r2SCAN meta-GGA run on Sr8AlHf7N16 (1 3 -1) (#12) finished: surface energy σ = 0.9 J/m²
r2SCAN+rVV10 run on dibromodichlorosilane (SiBr2Cl2) (#14), (1 0 -1) surface plane finished: surface energy σ = 0.1 J/m²